First-principles data

Cu₂HgSnTe₃Se [No. 8] was studied in r2SCAN+rVV10, where its density equals 6.64 g/cm³, its energy above competing phases equals 15 meV/atom and its cohesive energy equals 3.01 eV/atom.